Calculated properties

Sn<sub>2</sub>GeSi<sub>3</sub>N<sub>8</sub> (space group Pm, no. 6) was studied in PBE0@PBE, where its theoretical smallest direct gap equals 4.035 eV.
ZrSi<sub>4</sub>C<sub>5</sub> (space group R3m, no. 160) was studied in mBJ, where its theoretical smallest direct gap equals 1.168 eV.
Within PET-MAD-S 1.6 (machine-learned potential), Pb<sub>2</sub>CGe (space group R3m, no. 160) is found to have a volume of 25.3 Å³/atom.
Within optB88-vdW, WMoS4 (space group P-6m2) (+0.75% biaxial strain in the (0001) plane) is found to have a volume of 18.7 Å³/atom.